Calculated properties

With PBEsol+DMFT, we obtain for Zr₂VC₃ in P4/mmm a theoretical band-gap energy of 0.00 eV.
Experiment gives MgTe (phase not stated) a band gap of 3.5 eV (approximate). With HSE06+D3(BJ), we obtain for MgTe in C2/m a theoretical band-gap energy of 2.48 eV.
Calculations on Zr₂Ti₂GeSi in P4mm (+1% biaxial strain parallel to (001)) with OFR2 yield a theoretical band-gap energy of 0.00 eV.
With evGW@r2SCAN, we obtain for MgPbC₄N₄S₄ in I-4 a theoretical band-gap energy of 4.28 eV.
With AM05, we obtain for BaRuGa₃ in I4mm a theoretical band-gap energy of 0.00 eV.
With DFT (PBEsol), we obtain for Sc3InN4 in Pmmm (+2.4% biaxial strain in the (010) plane, other dimensions held) a theoretical band-gap energy of 0.63 eV.
With hybrid DFT (HSE06), we obtain for RbFeSe₂ in C2/c (-0.8% biaxial strain parallel to (010)) a theoretical band-gap energy of 2.16 eV.
Calculations on Ba₂TlVO₆ in Fm-3m with DFT (r2SCAN) yield a theoretical band-gap energy of 1.69 eV.
With hybrid DFT (HSE06), we obtain for Ni₃SnN in Pm-3m (-1.5% biaxial strain parallel to (111)) a theoretical band-gap energy of 0.00 eV.
Calculations on AcSCl in F-43m (+0.5% biaxial strain parallel to (111)) with BEEF-vdW yield a theoretical band-gap energy of 3.83 eV.
Calculations on Hf₃ZrGe₄Sb₄ in I4mm (at 4 GPa) with HISS yield a theoretical band-gap energy of 0.00 eV.
Calculations on NiAgAl₄ in P4/mmm with hybrid DFT (HSE06) yield a theoretical band-gap energy of 0.00 eV.
Calculations on ordered Sr₀.₇₅Ca₀.₂₅Se in Cmmm with hybrid DFT (HSE06) yield a theoretical band-gap energy of 3.05 eV.
Calculations on CoIr5Ni3 in P31m with DFT (PBEsol) yield a theoretical band-gap energy of 0.00 eV.
With vdW-DF3-opt2, we obtain for VRhZn in P4/nmm (-3% biaxial strain parallel to (001)) a theoretical band-gap energy of 0.00 eV.
Calculations on TiNbCu₂ in P4/mmm with AM05 yield a theoretical band-gap energy of 0.00 eV.
With hybrid DFT (HSE06), we obtain for Cd₃Hg₃Se₂Te₄ in Cm (under uniaxial strain of +2.4% in the [010] direction) a theoretical band-gap energy of 0.62 eV.
Calculations on Cr₄Al in C2/m with hybrid DFT (HSE06) yield a theoretical band-gap energy of 0.00 eV.
Calculations on Hf₃S₂Se₃Te in P3m1 (biaxially strained by -2.4% in the (0001) plane, cell otherwise fixed) with HSE06+D3(BJ) yield a theoretical band-gap energy of 0.00 eV.
With HISS, we obtain for Sc₂AgCu in Cmcm a theoretical band-gap energy of 0.00 eV.
With DFT (r2SCAN), we obtain for CdZn₃S₃Se in R3m (+3% shear, axes [0001] and [11-20]) a theoretical band-gap energy of 1.75 eV.
Calculations on SrZnF₅ in C2/c with hybrid DFT (HSE06) yield a theoretical band-gap energy of 0.00 eV.
In the lab, unstrained BN (hexagonal, P63/mmc) shows a band gap of 5.9 eV (direct). Calculations on w-BN in P6₃mc (under uniaxial strain of -2.4% in the [1-100] direction) with B3LYP yield a theoretical band-gap energy of 7.17 eV.
Calculations on HfZr₃V₄Ge₄ in I4mm with HSE12 yield a theoretical band-gap energy of 0.00 eV.
Calculations on Pb4CdS4Se in R3m with DD-RSH-CAM+SOC yield a theoretical band-gap energy of 0.46 eV.
With DD-RSH-CAM, we obtain for In₃AuO₆ in P-1 a theoretical band-gap energy of 3.30 eV.
Calculations on Sc2GaN3 in P-3m1 (+0.5% biaxial strain in the (0001) plane) with hybrid DFT (HSE06) yield a theoretical band-gap energy of 1.86 eV.
Calculations on rhombohedral BiFeO₃ in R3c (-1% biaxial strain parallel to (10-10)) with DSH yield a theoretical band-gap energy of 4.30 eV.
With mTASK, we obtain for Mg3Hg2Se3Te2 in Cm a theoretical band-gap energy of 1.56 eV.
With DFT (r2SCAN), we obtain for SrIrRhB₂ in I-4m2 a theoretical band-gap energy of 0.00 eV.
Calculations on MgZrIrIn in F-43m with DFT (LDA) yield a theoretical band-gap energy of 0.77 eV.
In experiments on unstrained Ga2O3 (β, C2/m), the band gap is 4.85 eV. Calculations on Ga₂O₃ in R3m (-1.5% biaxial strain parallel to (0001)) with hybrid DFT (HSE06) yield a theoretical band-gap energy of 3.98 eV.